Simulation summary

Mn_Si substitutional defect at the (110) twin boundary of MnP-type NiSi, segregant areal density 1.47 nm^-2 by r²SCAN -> shortest Mn-Si contact 2.45 Å, shortest Mn-Ni contact 2.46 Å, Bader charge qB of the Mn impurity 0.72 e, Δδn (normal expansion, relative to clean GB) 0.00 Å, Mn solute magnetic moment 3.70 μB
Mn substituting for Co at the Σ11 (113)[1-10] symmetric tilt grain boundary in fluorite CoSi2, 2.13 solute atoms per nm² by r²SCAN -> shortest Mn-Si contact 2.32 Å, shortest Mn-Co contact 2.63 Å, Δδn (normal expansion, relative to clean GB) 0.02 Å